Q: What does r²SCAN-D4/SMD//B3LYP-D4 give for H3PO4-induced Ge–N bond rupture in the oxidized germanium nitride surface model GeF3-NHGe(OH)3 under aqueous conditions (3 additional explicit water molecules, 1 M etchant, associative mechanism) (remark: this method missed its lab check)?
A: The Gibbs energy of the fourth intermediate relative to the separated reactants (adduct, 25 °C) is -94.0 kJ/mol, the Gibbs energy of the fifth transition state relative to the separated reactants (Ge-N breaks, 25 °C) is -27.7 kJ/mol and the Gibbs energy of the product complex relative to the separated reactants (25 °C) is -64.9 kJ/mol.

Q: What does r²SCAN-D4/SMD//B3LYP-D4 give for the aqueous Si-N bond scission in Si(OSiH3)(NH2)2-NHSiH3, a silicon oxynitride cluster, by HF in the presence of H3PO4 (3 extra explicit H2O, [preassociated etchant] = 1 M, associative mechanism) (remark: this method missed its lab check)?
A: The Gibbs energy of the fourth intermediate relative to the separated reactants (adduct, 25 °C) is -112.4 kJ/mol, the Gibbs energy of the fifth transition state relative to the separated reactants (Si-N breaks, 25 °C) is -79.7 kJ/mol and the Gibbs energy of the product complex relative to the separated reactants (25 °C) is -98.4 kJ/mol.

Q: What does LC-ωPBE-D3(BJ)/SMD//B3LYP-D4 give for the Si–N bond-breaking step in wet etching of silicon nitride by aqueous H3PO4 (Si(OH)-NH at one corner of a Si4(NH)6 cage cluster, H at the others) (3 additional explicit water molecules, 1 M etchant, associative mechanism) (remark: this method missed its lab check)?
A: The Gibbs energy of the fourth intermediate relative to the separated reactants (adduct, 25 °C) is -41.7 kJ/mol and the Gibbs energy of the third transition state relative to the separated reactants (Si-N breaks, 25 °C) is -36.9 kJ/mol.

Task: estimate the ωB97M-V/SMD//B3LYP-D4 result for the aqueous cleavage of the Ti-N bond of Ti(OOH)(OH)2-NHTi(OH)3 (a cluster model of titanium nitride in peroxide) by HO2⁻ (keeping its O-O bond) (plus 3 explicit H2O, etchant conc. 1 M, route beginning with attachment of the incoming group to the metal) (remark: this method missed its lab check; includes the metal's uptake of water; the metal may hold too few waters; forms with a further bridge, which can be much lower, were left out).
Answer: Gibbs energy of the fourth intermediate relative to the separated reactants (with the bond whole and a new group other than water on the metal, 25 °C) -107.1 kJ/mol, Gibbs energy of the fourth transition state relative to the separated reactants (Ti-N breaks, 25 °C) -71.4 kJ/mol and Gibbs energy of the product complex relative to the separated reactants (25 °C) -156.4 kJ/mol

Q: What does PBE0-D3(BJ)/SMD//B3LYP-D4 give for the aqueous cleavage of the Ge-N bond of GeF3-NH2 (a cluster model of the oxidised surface of a nitride of Ge) by H2O2 (keeping its O-O bond) (3 further explicit waters, etchant at 1 mol/L, associative path) (remark: this method missed its lab check)?
A: The Gibbs energy of the fourth intermediate relative to the separated reactants (adduct, 25 °C) is -61.4 kJ/mol, the Gibbs energy of the fifth transition state relative to the separated reactants (Ge-N breaks and H transfer, 25 °C) is 19.2 kJ/mol and the Gibbs energy of the product complex relative to the separated reactants (25 °C) is -60.7 kJ/mol.

Q: What does ωB97M-V/C-PCM//B3LYP-D4 give for aq. H2O2 oxidation of In(OH)2(H2O)-PH2 (In-P bond, InP cluster model) (microsolvated by 2 additional H2O, c(etchant) = 1 mol/L, oxidation in multiple steps) (remark: this method missed its lab check; includes the metal's uptake of water; the metal may hold too few waters)?
A: The Gibbs energy of the fourth intermediate relative to the separated reactants (with the bond whole and a new group other than water on the metal after the oxidant has split, 25 °C) is -318.4 kJ/mol, the Gibbs energy of the fifth transition state relative to the separated reactants (2 H transfers, 25 °C) is -300.4 kJ/mol, the Gibbs energy of the fifth intermediate relative to the separated reactants (with the bond whole and a new group other than water on the metal after the oxidant has split, 25 °C) is -326.2 kJ/mol, the Gibbs energy of the sixth transition state relative to the separated reactants (In-P breaks and H transfer, 25 °C) is -290.7 kJ/mol and the Gibbs energy of the product complex relative to the separated reactants (25 °C) is -437.2 kJ/mol.

Q: What does r²SCAN-D4/SMD//B3LYP-D4 give for Si–O bond cleavage in SiF3-OSi(OH)3 (a cluster model of SiO2) by F⁻ in aqueous solution (4 additional explicit water molecules, 1 M etchant, associative mechanism) (remark: this method missed its lab check)?
A: The Gibbs energy of the fourth intermediate relative to the separated reactants (adduct, 25 °C) is -23.8 kJ/mol, the Gibbs energy of the fifth transition state relative to the separated reactants (Si-O breaks, 25 °C) is -17.5 kJ/mol and the Gibbs energy of the product complex relative to the separated reactants (25 °C) is -43.8 kJ/mol.

Task: estimate the ωB97M-V/C-PCM//B3LYP-D4 result for the breaking of the Ge-O bond in a cluster model of SiGe oxide, Ge(OH)F2-OSiH3, on reaction with H3PO4 in the aqueous phase (3 additional explicit water molecules, 1 M etchant, associative mechanism) (remark: this method missed its lab check).
Answer: Gibbs energy of the fourth intermediate relative to the separated reactants (adduct, 25 °C) -7.2 kJ/mol, Gibbs energy of the fifth transition state relative to the separated reactants (Ge-O breaks, 25 °C) 4.4 kJ/mol and Gibbs energy of the product complex relative to the separated reactants (25 °C) 5.4 kJ/mol